Hf5Zn (space group P4/mmm, No. 123) by PBEsol → lowest optical phonon at the zone centre (negative if imaginary) 57.11 cm⁻¹
Cs2F6NaTl (space group Fm-3m, No. 225), neutral Na_i, 40-atom cell by PBEsol (remark: doubtful) → computed widest gap near the Fermi level 3.461 eV
AlP3 (space group R-3m, No. 166), (11-20) face, 10.6 Å film by PBEsol → ionization potential 5.03 eV
CaCoSb2 (space group P4/nmm, No. 129), (100) face, 8.5 Å film by r2SCAN+rVV10 → density of states within about 0.2 eV of the Fermi level 0.467 states/eV per atom, spin polarisation near the Fermi level -3.31 %, largest spin moment on one atom 1.794 μB
Sr3Nb2O7 (space group I4/mmm), Ta substituting for Nb, 1 in 4 by r2SCAN → substitution energy -0.26 eV
CuGaSc (space group Pnma, No. 62) by PBEsol → computed band gap 0.00 eV
Ga3NPAs (space group P3m1), neutral As vacancy (site 1 of 2), 36-atom cell, from the pure elements by LDA (remark: doubtful: it includes the strain energy of another functional's geometry) → formation energy 2.19 eV
Mg3Y3Zn2Al (space group P-62m), (10-10) surface, 13.1 Å film by HISS → work function 3.18 eV
In3Sn (space group Pm-3m, No. 221), (111) face, 13.6 Å film by r2SCAN → mean distance to the nearest neighbour 3.307 Å, distance between the film's outermost nuclei 11.00 Å, shortest distance between two atoms 3.275 Å
V2RhGa (space group I4/mmm) by PBEsol → formation energy -0.42 eV/atom
W3Ta2MoAl2 (space group Pm) by HSE06 (remark: doubtful: the average over energy may be far from the value at the Fermi level itself, and can even change the other way) → density of states within about 0.4 eV of the Fermi level 0.448 states/eV per atom
Al2As2Sr (space group P63/mmc, No. 194), (11-20) face, 4.0 Å film by GW (G0W0@r2SCAN) → computed smallest direct gap 2.101 eV
C5Hf4Ti (space group I4/m, No. 87), (100) face, 10.8 Å film by PBEsol → computed band gap 0.00 eV
BiCu4Mg (space group F-43m, No. 216) by HISS → Poisson's ratio (Hill average) 0.334
Ir6Ti5V (space group Immm, No. 71), (001) face, 12.1 Å film by PBEsol → density of states within about 0.2 eV of the Fermi level 0.957 states/eV per atom, spin polarisation near the Fermi level -10.17 %, largest spin moment on one atom 0.554 μB
Al3Fe2Ir (space group P4/mmm, No. 123), (110) face, 6.2 Å film by HSE06 (remark: doubtful: it includes the strain energy of another functional's geometry) → surface energy 1.61 J/m2
CaNiAl (space group Pbcm), (010) surface, 7.5 Å film by r2SCAN → density of states within about 0.2 eV of the Fermi level 0.440 states/eV per atom
AlFe3Sc2 (space group P63/mmc, No. 194), (10-10) face, 8.6 Å film by HSE06 → magnetic moment 1.00 μB/atom
Mg2Rh (space group Cmcm, No. 63), (010) face, 13.6 Å film by HSE06 → work function 3.65 eV
CaCu2Al2 (space group I4/mmm) by r2SCAN → density of states within about 0.4 eV of the Fermi level 0.464 states/eV per atom
Rh2SnY (space group P4/mmm, No. 123), Sb_Sn, 1 in 8 by r2SCAN → lattice constant a 4.468 Å, lattice constant c 3.633 Å, mean distance from the doped site to its 12 nearest neighbours 2.984 Å, change in volume per atom 0.177 %
NiB (nickel monoboride) (space group I41/amd, No. 141), (110) face, 6.2 Å film by LDA (remark: doubtful: it includes the strain energy of another functional's geometry) → surface energy 1.97 J/m2
CrRh2, (010) surface slab, about 14 Å thick ({10-10} on the underlying hexagonal axes), with Ir for the outermost Rh by WC → density of states within about 0.2 eV of the Fermi level 1.267 states/eV per atom
NY5 (space group R-3m, No. 166), (11-20) face, 6.9 Å film by WC → work function 2.14 eV
SiO2 (space group Cmc21) by HSEsol → computed widest gap near the Fermi level 7.377 eV, computed gap between filled and empty levels 7.377 eV [expt.: SiO2 (phase not stated): band gap 9.0 eV (300 K)]
BaMgAu2Zn (space group I-4m2) by PET-OMAD-S (machine-learned potential) → shear modulus (Hill average) 18.00 GPa, Young's modulus (Hill average) 48.84 GPa, elastic constant C11 72.85 GPa, elastic constant C12 45.22 GPa, elastic constant C13 48.37 GPa, elastic constant C33 85.11 GPa
As6Cs2Na15Rb (space group P31m, No. 157) by r2SCAN → formation energy -0.50 eV/atom
hP12-tungsten diboride, Fe_W, 1 in 16 by PBEsol → density of states within about 0.4 eV of the Fermi level 0.293 states/eV per atom, spin polarisation near the Fermi level -1.06 %, net spin moment of the cell 1.35 μB, largest spin moment on one atom 1.205 μB
Be3HgTe4 (space group P-43m, No. 215) by WC → formation energy -0.26 eV/atom
Te2V3 (space group I4/mmm, No. 139) by HSE06+D3(BJ) → density of states within about 0.4 eV of the Fermi level 0.514 states/eV per atom
La8Pt2Se2TeS3 (space group C2/m) by PBEsol → formation energy -1.75 eV/atom
Ni7V (space group Fm-3m, No. 225), W_V, 1 in 4 by PBEsol → density of states within about 0.4 eV of the Fermi level 1.398 states/eV per atom, spin polarisation near the Fermi level -15.25 %, net spin moment of the cell 4.53 μB, largest spin moment on one atom 0.507 μB